Within MACE-MPA-0 (machine-learned potential), the Nb-Ru compound Nb2Ru in P-3m1, no. 164 is found to have a lowest Γ-point phonon frequency excluding acoustic modes (imaginary reported as negative) of 144.1 cm^-1.
Within GGA-PBEsol, La3ScS6 (lanthanum scandium sulfide) in P3m1, no. 156 is found to have a Debye temperature from elastic wave velocities of 218.3 K.
L12 NbIr3 (uniaxially strained by +1% along [110]) was studied in PET-MAD-S 1.6 (machine-learned potential) (remark: without LO-TO splitting), where its highest phonon wavenumber at q = 0 (without LO–TO splitting) equals 173 cm^-1.
Within GGA-PBEsol, the Ca-Mg compound CaMg in Pm-3m, no. 221 is found to have a V/N of 30 A^3/atom.